{"formula": "orthorhombic V2H", "sg": "C222, no. 21", "xc": "PET-MAD-S 1.6 (machine-learned potential)", "softest optical mode frequency at q = 0 (negative if unstable) [cm^-1]": 191.5}
{"formula": "hexagonal CrSi2", "sg": "P6_422, no. 181", "case": "under uniaxial strain of +1.2% in the [0001] direction", "xc": "r2SCAN", "average electron effective mass [m₀]": 0.89, "observed": "unstrained CrSi2 (C40, P6222): electron mass = 20.2 m_e (density-of-states)"}